| crystal | symmetry | method | mass per unit volume [g/cm^3] | average nearest-neighbor distance [Å] | a-axis length [Å] | average S-site bond length (6 nearest neighbors) [Å] | measured |
|---|---|---|---|---|---|---|---|
| rock-salt GeS | Fm-3m | DFT-PBEsol | 4.591 | 2.665 | 5.330 | 2.665 | GeS (amorphous): density = 3.31 g/cm³ (freshly precipitated powder) |